DFT results

TiZrLi4N4 in P2, #3; PBEsol, Reuss's bound at 300 K; Reuss bulk modulus at 300 K by PBEsol: 106.9 GPa
Fe4HfSi2 in P4_2/mnm, #136; GGA-PBE; largest atomic moment: 1.45 μB; magnetisation: 0.00 T; size of the spin polarisation at Fermi level: 0.0 %; lead of parallel spins over the best other order: -20 meV per magnetic atom
Re4Ti3Si2 in P-6, #174; r²SCAN; magnetic moment: 0.0 μB per atom
TiFe2O4 in C2/m, #12; r2SCAN+U; largest atomic moment: 3.44 μB; magnetisation: 0.00 T; lead of parallel spins over the best other order: -52 meV per magnetic atom; vs lab value: TiFe2O4 (phase not stated): ordered moment 4.2 μB (for Fe, 4.2 K); TiFe2O4 (spinel, Fd-3m): saturation moment per atom 0.0514 μB